Calculations on tetragonal Cs2ZnH4 (I4/mmm) with r²SCAN yield an average volume per atom of 18.4 Å^3/atom.
Calculations on orthorhombic ordered Ge0.5Sn0.5 (Pmna) (keeping the SiSn lattice) with HSE06 yield a calculated energy gap of 0.00 eV.